Task: estimate the DD-PBE0 result for an interstitially incorporated O2 molecule in amorphous-phase InGaZnO4 (site adjoining a void, optimized at q = 0 to O2 of spin multiplicity 3, one O with a 2.63 Å bond to In, the other with no M–O bond) (remark: a learned potential made the glass; not checked against measurements, and a related check on crystals missed; one site in one model).
Answer: (0/-2) defect level below the bottom of the conduction band 0.73 eV, (0/-1) defect level below the bottom of the conduction band 0.59 eV and (-1/-2) defect level below the bottom of the conduction band 0.87 eV